DFT results

| Crystal | Space group | Method | Remark | Volume per atom [A^3/atom] |
|---|---|---|---|---|
| Al2 As1 B2 N2 P1 | #187 | MACE-MPA-0+D3(BJ) (machine-learned potential) | doubtful: it relaxed to a cell whose proportions differ from the given one's by over 8% | 13 |